Q: What does r²SCAN+D3(BJ)-ATM give for K2VBr6 (001) [C2/m] (11.8 Å slab)?
A: The ionization potential is 6.11 eV.

Task: estimate the r2SCAN result for Rb2AgTaS4 (010) [Fddd] (10.1 Å slab).
Answer: ionization potential 5.03 eV

Task: estimate the SOGGA result for a sheet of Nb2Mo3S7Se3 [Cm] (1 layer) (remark: doubtful).
Answer: ionization potential 5.87 eV

Task: estimate the HSE06 result for a sheet of Ge2SeTe [Pmc21] (2 layers) (remark: doubtful: the cells may differ in a second way, such as a distortion that only some of them made, so their differences needn't come from the stated change).
Answer: ionization potential 4.43 eV